Simulation summary

crystal  case  functional  remark  log10 of the site-normalized net reaction rate in s⁻¹ at 150 °C, with competing channels neglected  log10 of the site-normalized net reaction rate in s⁻¹ at 250 °C, with competing channels neglected  log10 of the site-normalized net reaction rate in s⁻¹ at 350 °C, with competing channels neglected
amorphous HfO₂ with 6.7×10¹⁴ OH/cm²  reaction O-[C5H10F3Si]* + Hf(NMe2)4 → O-Hf(NMe2)3* + [C5H10F3Si]NMe2 (Hf(NMe2)4 = tetrakis(dimethylamido)hafnium) at a full inhibitor layer of (dimethylamino)dimethyl(3,3,3-trifluoropropyl)silane (bound by SiMe2(C2H4CF3)(NMe2) + H* → SiC5H10F3* + C2H7N; 1.7 per nm²), less one molecule per cell,, 1.19 nm² cell, gas at 10 Pa  transition-state theory on r2SCAN+rVV10  not checked against measurements; an unconfirmed saddle; one patch of a glass that a learned potential made; the separated products may be too high; with estimated vibrations  -10.4  -9.7  -9.3